Calculated properties

fluorite-type nickel disilicide, Ti substituting for Si, 1 in 16; DFT-r2SCAN; mean density of states in a window of roughly ±0.4 eV centred on E_F 0.277 states/eV per atom
AuBa₂In₄Pd₃ (space group C222, #21), La substituting for Ba, 1 in 6; MS-PBEl; mean density of states in a window of roughly ±0.4 eV centred on E_F 0.569 states/eV per atom
Au4Ag3Al (space group P4/mmm), neutral Al vacancy, 32-atom cell; r²SCAN+D4; mean density of states in a window of roughly ±0.4 eV centred on E_F 0.264 states/eV per atom
CoNi₂PtSi₂ (space group P4mm, #99); DFT (LDA); mean density of states in a window of roughly ±0.4 eV centred on E_F 0.633 states/eV per atom
AlNiPdTi (space group F4̄3m, #216), neutral Ti vacancy defect, 32-atom cell; SCAN; mean density of states in a window of roughly ±0.4 eV centred on E_F 0.606 states/eV per atom
TiNbCo5Al (space group P4/mmm), neutral Nb vacancy, 32-atom cell; DFT-PBEsol; mean density of states in a window of roughly ±0.4 eV centred on E_F 0.850 states/eV per atom; spin polarization around the Fermi energy -42.20 %; total spin magnetic moment of the cell 7.834 Bohr magnetons; largest atomic spin magnetic moment 1.086 Bohr magnetons
Ga4AlBN4BiSb (space group Cm); DFT-HSE06; mean density of states in a window of roughly ±0.4 eV centred on E_F 0.191 states/eV per atom
Y2Au2Sn (space group P42/mnm); DFT-HSE06; mean density of states in a window of roughly ±0.4 eV centred on E_F 0.358 states/eV per atom
A15 GeMo₃; WC; mean density of states in a window of roughly ±0.4 eV centred on E_F 0.515 states/eV per atom
MoP (space group P3m1), Au substituting for Mo, 1 in 18; LDA (VWN); mean density of states in a window of roughly ±0.4 eV centred on E_F 0.398 states/eV per atom
theta-tantalum(III) nitride (space group P6̄m2, #187), F substituting for N, 1 in 18; HISS; mean density of states in a window of roughly ±0.4 eV centred on E_F 0.080 states/eV per atom
L21 AlCu₂Ti, Ga substituting for Al, 1 in 8; DFT-r2SCAN; mean density of states in a window of roughly ±0.4 eV centred on E_F 0.421 states/eV per atom
CoMgZn₁₁ (space group P1̄, #2), In substituting for Zn (next to 1 Co, 2 Mg and 9 Zn), 1 in 22; HISS; mean density of states in a window of roughly ±0.4 eV centred on E_F 0.261 states/eV per atom
HfPt₁₂Sc₃ (space group P4/mmm, #123), neutral Sc vacancy defect (site 1 of 2), 32-atom cell; rMS-RPBEl; mean density of states in a window of roughly ±0.4 eV centred on E_F 0.639 states/eV per atom
La₅Pb₃Zn (space group P6₃/mcm, #193), neutral antisite Pb on the Zn sublattice, 36-atom cell; DFT-PBEsol; mean density of states in a window of roughly ±0.4 eV centred on E_F 1.108 states/eV per atom
AlIn₂Mg₉ (space group P4/mmm, #123), neutral N interstitial, 48-atom cell; DFT (LDA); mean density of states in a window of roughly ±0.4 eV centred on E_F 0.413 states/eV per atom
AlCuMg₃PtY₃ (space group P3, #143); DFT-HSE06; mean density of states in a window of roughly ±0.4 eV centred on E_F 0.583 states/eV per atom
Au₉Cu (space group P2/m, #10); MS-B86bl; mean density of states in a window of roughly ±0.4 eV centred on E_F 0.279 states/eV per atom
Ru12Al2Ga (space group I4/m); SOGGA; mean density of states in a window of roughly ±0.4 eV centred on E_F 1.142 states/eV per atom; energy relative to the composition-weighted average of Ru₄Ga and Ru₄Al in their I4/m forms -1.139 meV per atom
C₂Ta₃ (space group R3̄m, #166); DFT-HSE06; mean density of states in a window of roughly ±0.4 eV centred on E_F 0.262 states/eV per atom
AgPdPt₂Sc₄ (space group R3̄m, #166), Zr substituting for Sc (8-fold site), 1 in 16; DFT-r2SCAN; mean density of states in a window of roughly ±0.4 eV centred on E_F 0.665 states/eV per atom
PbO2 (space group Pnma), Pt substituting for Pb, 1 in 8; DFT-r2SCAN (remark: doubtful: the average over energy may be far from the value at the Fermi level itself, and can even change the other way); mean density of states in a window of roughly ±0.4 eV centred on E_F 0.208 states/eV per atom
BaPtAuBiSb (space group P21/m); MS0; mean density of states in a window of roughly ±0.4 eV centred on E_F 0.336 states/eV per atom
Co₂RhTi (space group P4/mmm, #123), neutral antisite Ti on the Rh sublattice, 32-atom cell; OFR2; mean density of states in a window of roughly ±0.4 eV centred on E_F 1.196 states/eV per atom